First-principles data

Calculations on N_O point defect close to the interface of amorphous HfO2 on amorphous InGaZn4O7 (site in the amorphous HfO2 film, 0.7 Å off interface 2, CN = 3 (Hf)) with HISS (remark: one site in one model; a metastable level in HSE06; not converged with the cell's size; the same calculation in HSE06 missed its lab check) yield a (+1/0) charge transition level above the VBM of amorphous InGaZn4O7 of 2.63 eV.